Calculated properties

compound; symmetry; method; remark; mean electron effective mass [electron masses]
Mg3Se2Te3Zn2; R3m, #160; HSE06; -; 0.20
AsBePSn; Cc, #9; PBEsol; -; 0.31
Y2ScInN4; Cmmm; r2SCAN; -; 0.31
AgMgScTe3; Cm, #8; r2SCAN; doubtful; 1.54
O6SrTeZn2; R-3, #148; HSE06; -; 0.38
HfO7Si2Sn; C2, #5; PBEsol; -; 1.16
BiBr3Sr3; Pm-3m, #221; r2SCAN; -; 0.40
CdO2S2Sr2Zn; Cm, #8; HSE06; -; 0.29
AsBeLi; P63/mmc, #194; TASK; -; 0.31
Au4Br3FSe4; P1, #1; HSE06; -; 0.39
B2HfPbSe6; R-3, #148; PBEsol; -; 0.33
AsLi2S4Tl; I-42m, #121; r2SCAN; -; 1.03
Pb5S2Se3; R3m, #160; TM; -; 0.39
Ag2PbS4Zn; I-4, #82; HSE06; -; 0.13
BeCdSSe; Pmm2; PBEsol; -; 0.18
GaHf2Ni2Sb; I-42d, #122; HLE17; doubtful: the gap is so narrow that the bands may be inverted; 0.40
BiBr6Li2Tl; R-3, #148; PBEsol; doubtful; 0.52
Ba6SSe3Te2; C2/m; PBEsol; doubtful; 0.38
Pb2TiSe2S2; Fmm2; r2SCAN; -; 0.32
Mg2O4Pd; Cmmm, #65; r2SCAN; doubtful; 0.74
Al4InP5; Cm, #8; r2SCAN; doubtful; 0.34
Al6AsP3Sb2; P1; r2SCAN; -; 0.33
Li2Nb3O16Ta3; C2, #5; r2SCAN; -; 1.64
GaO4Sb; P2/c, #13; r2SCAN; -; 0.23